First-principles data

Ca2Bi2O7 [Imma] | SOGGA11 | formation energy from the elements -1.38 eV atom⁻¹
ordered BeMg₀.₅Zn₀.₅Ge₂N₄ [Pm] | vdW-DF2 | hole effective mass (harmonic mean over directions) 0.880 mₑ
NaLiMnI₃Br [P1] | PBEsol | mean atomic volume 37.4 Å³ per atom
Sr₂ZnGa₂ [C2/m] | PBEsol | minimum nearest-neighbour distance 2.535 angstrom
KScSe2 [R-3m], (11-20) surface, 9.9 Å film | LDA (remark: doubtful: it includes the strain energy of another functional's geometry) | E_surf 0.67 J/m²
ordered Mg₀.₂₅Zn₀.₇₅Se₀.₅Te₀.₂₅S₀.₂₅ [Cm] | PBEsol+D3 | formation energy from the elements -0.67 eV atom⁻¹
(111)-oriented Cu₃Si surface [Pm3̄m], film thickness 10.4 Å | HSE03 (remark: doubtful: it includes the strain energy of another functional's geometry) | E_surf 1.02 J/m²
InGa₃Al₃Sb₇ [R3m], Sn dopant on a Sb site (Sn(Sb)) (site 6 of 7), sublattice concentration 1/28 | r2SCAN | cell parameter a 4.386 angstrom | cell length c 75.60 angstrom | ⟨d_NN⟩ (dopant site, 4-fold coordination) 2.636 angstrom | ΔV_atom/V_atom -0.021 %
Hf₃Au₂Al [Fd3̄m], Cu dopant on an Au site (Cu(Au)), sublattice concentration 1/8 | vdW-DF-cx | computed E_gap (HOMO-LUMO) 0.000 eV
RbFeS₂O₈ [P3̄], neutral Fe self-interstitial (Feᵢ), 36-atom simulation cell | PBEsol (remark: not the ground state) | M_tot per cell 17 Bohr magnetons | maximum atom-resolved spin moment 3.633 Bohr magnetons
BaPd2Al [Pmmn], (010) surface, 10.4 Å film | r2SCAN | E_surf 1.05 J/m²
ordered ZrIn₀.₅Al₀.₅ [I4/mmm], Fe dopant on an Al site (Fe(Al)), sublattice concentration 1/8 | r2SCAN | cell parameter a 4.367 angstrom | cell length c 8.607 angstrom | ⟨d_NN⟩ (dopant site, 12-fold coordination) 3.053 angstrom | ΔV_atom/V_atom -0.451 %
GaSnBi, slab model of the (110) surface, approximately 12 Å thick | vdW-DF (remark: doubtful) | average DOS within approximately ±0.2 eV of the Fermi level 0.429 states/eV per atom
Ge2SiC [Pm], Ga substituting for Si (next to 3 C), 1 in 6 | SG4 (remark: doubtful: the average over energy may be far from the value at the Fermi level itself, and can even change the other way) | average DOS within approximately ±0.4 eV of the Fermi level 0.088 states/eV per atom
Hf₉Re₄O₃ [P6₃/mmc], neutral interstitial N (Nᵢ), 32-atom simulation cell | r2SCAN | maximum atomic displacement in the host lattice 2.471 angstrom
Si₂CN₄ [Aea2] | HSE06 | computed widest gap in the density of states around E_F 5.782 eV | computed E_gap (HOMO-LUMO) 5.782 eV
ordered Sc₀.₂₅In₀.₅Al₀.₂₅N [P3m1], Zn dopant on an Al site (Zn(Al)), sublattice concentration 1/4 | revPBE0 | computed E_gap (HOMO-LUMO) 0.000 eV | M_tot per cell 1 Bohr magnetons | maximum atom-resolved spin moment 0.140 Bohr magnetons
Ra₂MgSb₂ [Ibam], neutral vacancy on the Mg sublattice (V(Mg)), 30-atom cell, chemical potentials of the pure elements | PBEsol | formation enthalpy 2.00 eV
ordered Si₃.₅Ge₁.₅C₂ [P1], neutral vacancy on the Si sublattice (V(Si)) (site 5 of 7), 28-atom cell, chemical potentials of the pure elements | SevenNet-0 (machine-learned potential) (remark: doubtful: it relaxed to a cell whose proportions differ from the given one's by over 8%) | formation enthalpy 0.73 eV
CsTcCl6 [R-3m] | PBEsol (remark: doubtful: the average over energy may be far from the value at the Fermi level itself, and can even change the other way) | average DOS within approximately ±0.4 eV of the Fermi level 0.866 states/eV per atom
Mg₃Nb₆O₁₁ [P3̄m1], Cu dopant on a Mg site (Cu(Mg)) (4-fold site), sublattice concentration 1/6 | HSE06 | computed E_gap (HOMO-LUMO) 0.000 eV | maximum atom-resolved spin moment 0.055 Bohr magnetons
cuprite Cu₂O, Cr dopant on a Cu site (Cr(Cu)), sublattice concentration 1/16 | TASK | M_tot per cell 5 Bohr magnetons | maximum atom-resolved spin moment 4.147 Bohr magnetons
Cs₂KMoBr₄Cl₂ [I4/mmm] | revTPSS (remark: doubtful: it includes the strain energy of another functional's geometry) | formation energy from the elements -1.48 eV atom⁻¹
CsRbH₂BrCl₃ [C2] | PBEsol | incompressibility 13 GPa